Computed values

crystal, system, theory, remark, ground-state intrinsic atomic orbital (IAO) charge on the silicon atom [e]
SiO2 on Si(001), Si atom (bonded to 1 H at 1.48 Å and 3 Si at 2.33 to 2.34 Å; bonded to the added H; 1.9 Å into the Si from the interface) at P on Si's site with added H (charge 0; 3.2 Å into the Si from the interface) in a stack, DFT-HSE06, one small model of the interface, 0.01
Si3N4 on the polar faces of GaN, Si atom (bonded to 4 N at 1.72 to 1.82 Å; 3.0 Å from the defect's centre; 4.1 Å into the amorphous Si3N4 from the interface at the Ga face (0001) of GaN) at an N vacancy (charge +3; 5.1 Å into the amorphous Si3N4 from the interface at the Ga face (0001) of GaN) in a stack, DFT-HSE06, one small model of the interface; includes a wider rearrangement of the stack; a lower structure may be missing, 1.47
(001)Si/Si4O5N2 structure, Si atom (bonded to 1 H at 1.49 Å and 3 Si at 2.29 to 2.34 Å; bonded to the added H; 0.9 Å into the Si from the interface) at interstitial H (charge -1; 1.0 Å into the Si from the interface) in a stack, DFT-HSE06, one small model of the interface; a bond of the stack has broken, 0.01
Si3N4 on the polar faces of Al0.25Ga0.75N, Si atom (bonded to 2 N at 1.81 to 1.84 Å and 2 Si at 2.25 to 2.31 Å; 1.1 Å from the defect's centre; 3.7 Å into the amorphous Si3N4 from the interface at the N face (000-1) of Al0.25Ga0.75N) at an N vacancy (charge 0; spin moment 1 μB; 3.7 Å into the amorphous Si3N4 from the interface at the N face (000-1) of Al0.25Ga0.75N) in a stack, DFT-HSE06, one small model of the interface; the carrier is trapped on other atoms nearby, 0.63
SiO2 on 4H-SiC(11-20), "Si atom (bonded to 2 O at 1.64 to 1.66 Å, 1 C at 1.97 Å and 1 Si at 2.52 Å; 1.3 Å from the defect's centre; 0.8 Å into the amorphous SiO2 from the interface) at an O vacancy with added H (charge -1; 0.8 Å into the amorphous SiO2 from the interface) in a stack", DFT-HSE06, one small model of the interface; its carriers may lie in a trap of the stack's own; the passivant doesn't stay bonded at the defect, 1.23